monoclinic Mg2Nb2O7 in C2/m, electrons in the conduction band | r²SCAN with spin–orbit coupling | thermopower at 600 K for a doping level of 1e+18 cm⁻³: -700 μV/K | thermopower at 600 K for a doping level of 1e+19 cm⁻³: -502 μV/K | thermopower at 600 K for a doping level of 1e+20 cm⁻³: -306 μV/K | thermopower at 600 K for a doping level of 1e+21 cm⁻³: -127 μV/K